{"compound": "amorphous HfO2 film surface with an areal OH density of 6.7/nm²", "system": "tetrakis(tert-butoxo)hafnium adsorbed on a full inhibitor layer of (dimethylamino)trimethylsilane (bound by SiMe3(NMe2) + H* → SiC3H9* + C2H7N; 2.5 per nm²), 1.19 nm² cell, gas at 10 Pa", "method": "transition-state theory on ωB97M-V//r2SCAN+rVV10", "remark": "not checked against measurements; crowded by its periodic images; one patch of a glass that a learned potential made; with estimated vibrations", "log10 of the equilibrium site occupancy (fraction of sites) by the intact molecule at 250 °C, neglecting reactions": -6.9}
{"compound": "gas-phase reaction Mg(NEtMe)2 + NH3 → Mg(NH2)(NEtMe) + HNEtMe", "method": "r2SCAN-D4//PBE0-D3(BJ)", "remark": "not checked against measurements; the saddle lies below the separated products; the reactants first form a complex; the barrier from the reactants' complex may be much higher", "ΔH‡ (298 K), one step, relative to separated reactants [kJ/mol]": -65.0}
{"compound": "interstitial N2 molecule in amorphous In-Ga-Zn oxide (In:Ga:Zn = 1:3:2)", "system": "charge 0, as an N2 molecule, with N bonded to no metal, and N bonded to no metal", "method": "r²SCAN", "remark": "a learned potential made the glass", "N–N bond length [Å]": 1.094, "highest harmonic vibrational frequency of the defect atoms (host fixed) [cm⁻¹]": 2395, "mean q_Bader of that N [e]": -0.04}
{"compound": "non-crystalline In-Zn oxide of metal composition In:Zn = 1:3", "system": "O atom (bonded to 2 In and 2 Zn at 1.96 to 2.18 Å), defect-free, quenched sample 4", "method": "LAK on r2SCAN geometries", "remark": "such values missed their lab check; a learned potential made the glass", "¹⁷O quadrupolar coupling constant C_Q [MHz]": -2.76}
{"compound": "α-cristobalite SiO2(101) surface with 4.9 single silanol groups per nm²", "system": "N atom (in C9H17N2Zr; bonded to 2 C and Zr; accepting an H bond from O; one of 2 alike) of the adsorbed product of the step O-H* + ZrCp(NMe2)3 → O-Zr(C5H5)(NMe2)2* + HNMe2, coverage 0.61 per nm²", "method": "HSE06 ΔSCF on r2SCAN+rVV10 geometries", "remark": "not checked against measurements; the product may have lower forms", "XPS chemical shift of N 1s relative to nitrogen bonded to 2 C and Zr in gaseous cyclopentadienyl tris(dimethylamino)zirconium [eV]": 0.57}
{"compound": "HfZrO4", "space_group": "Pc", "system": "Pt on Hf's site, net spin 1 μB at charge -1 and 0 μB at charge -2, in a metastable form at charge -1", "method": "r²SCAN", "remark": "the host also self-traps holes; such energies were too low in their lab check", "vertical photoluminescence energy for hole capture at charge -2 [eV]": 0.49, "vertical photoionization energy for hole emission from charge state -1 [eV]": 2.55}
{"compound": "Ag at the Σ3 (111)[1-10] symmetric tilt grain boundary in bcc Mo", "system": "one solute atom per 0.69 nm²", "method": "GGA-PBEsol", "remark": "only its sign in r2SCAN was checked against measurements", "free-surface minus interface segregation energy per solute atom (Rice-Wang, negative = embrittling), with the most stable site on either fracture surface [eV]": -1.00}
{"compound": "low-density a-InGaZnO4 (ρ = 4.75 g/cm³)", "system": "In atom (with a share of the trapped electrons; neighbours O at 2.15, 2.27 and 2.28 Å; nearest metal In at 3.06 Å; 2.64 Å from the defect) at interstitial H (charge -1; as a hydroxyl; nearest metals Ga at 2.3 Å, Zn at 2.4 Å, In at 2.6 Å, Zn at 2.9 Å and In at 3.0 Å)", "method": "r²SCAN", "remark": "a learned potential made the glass; metals trap two of the electrons, and in HSE06 such forms are almost never as stable as charge +1", "defect-induced increase in the s-electron population of the atom's sphere": 0.22}
{"compound": "pseudomorphic Os overlayer on Ni(111)", "system": "2 monolayers", "method": "r2SCAN+rVV10", "remark": "the program warned about an electronic state", "electron work function [eV]": 5.27, "nearest-neighbour distance between first-layer atoms and substrate Ni atoms [Å]": 2.59, "net Bader charge per atom of the first layer [e]": 0.00, "top-layer spin magnetic moment per atom (Hirshfeld, absolute value) [μB]": 0.03, "Ed − EF of the surface layer [eV]": -2.40}
{"compound": "Ca1 Ga1 N1", "space_group": "P4/nmm", "system": "r2SCAN structure", "method": "PBEsol + Boltzmann transport with a constant mean free path", "remark": "not checked against measurements", "three-axis-averaged transverse orbital Δρ/ρ(0) at Bℓ = 100 T nm (ℓ the mean free path) [%]": 0.41, "three-axis-averaged transverse orbital Δρ/ρ(0) at Bℓ = 1000 T nm (ℓ the mean free path) [%]": 20, "longitudinal Lorentz-force magnetoresistance Δρ/ρ0 (three-axis mean, B × mean free path = 100 T nm) [%]": 0.12, "longitudinal Lorentz-force magnetoresistance Δρ/ρ0 (three-axis mean, B × mean free path = 1000 T nm) [%]": 3.9}
{"compound": "gaseous SiH(NMe2)2⁻", "system": "singlet, anion of: bis(dimethylamido)hydridosilicon", "method": "ωB97X-D3(BJ)", "ZPE [eV]": 4.657}
{"compound": "the (11-23)[1-100] symmetric tilt grain boundary in hcp Re", "method": "GGA-PBEsol", "remark": "not checked against measurements", "work of separation per unit area [J/m^2]": 6.30}
{"compound": "(110) slab in vacuum with 10 cation layers cleaved from bulk rock-salt MgO (space group Fm-3m)", "system": "2×2 cell, with 2 × (O replaced by 2 F) on each face per 50 Å² cell", "method": "one-shot HSE06 on r2SCAN+rVV10 orbitals and geometries", "remark": "not checked against measurements", "surface formation energy (mean of both faces, relative to the crystal and free HF and H2O at 0 K) [J/m^2]": 0.04, "energy relative to the bulk rock salt (Fm-3m) phase and free HF and H2O at 0 K [meV per cation]": 6.6, "energy of the exchange reaction between the bare film and HF, evolving H2O, per O replaced by 2 F (negative if exothermic) [eV]": -3.663, "ionization energy shift with respect to the bare film (referenced to the bulk band edge, average of both faces) [eV]": 1.86}
{"compound": "Al", "space_group": "Fm-3m", "system": "randomly placed interstitial O atoms, 5.8 per 100 lattice sites", "method": "GGA-PBEsol", "root mean square deviation (RMSD) of atomic positions from the lattice sites [Å]": 0.08, "largest principal strain against the perfect crystal at equal volume (in any cell, uncertain by up to 2 points) [%]": 0.5, "average CN (interstitial–Al)": 4}
{"compound": "MoSi2 (molybdenum disilicide)", "space_group": "I4/mmm", "system": "molybdenum-site nickel, rich limits set by the pure elements or spontaneous vacancies, ignoring other compounds", "method": "PBEsol on r2SCAN geometries", "remark": "not checked against measurements; may not be converged with the cell's size", "E_sol(Ni), Mo-rich, μ_Ni = E_bulk(Ni) [eV]": 2.12, "E_sol(Ni), Si-rich, μ_Ni = E_bulk(Ni) [eV]": 0.32}
{"compound": "a 5-atom Mo cluster on Cu(111)", "system": "lowest heaped or upright form", "method": "r2SCAN+rVV10", "minimum Mo–Mo distance within the cluster [Å]": 2.28, "shortest bond length to surface Cu [Å]": 2.55, "net Bader charge of the cluster [e]": 1.11, "net Hirshfeld spin moment of the cluster [μB]": 0.0, "cluster adhesion energy referenced to the unrelaxed gas-phase cluster in its supported shape (positive means bound) [eV]": 9.68}